{"formula": "face-centered cubic iridium", "case": "Li_Ir defect", "xc": "RPBE", "remark": "the same calculation in PBEsol missed its lab check", "principal value of the isotropic elastic dipole tensor, P (positive = expansive) [eV]": -5.3}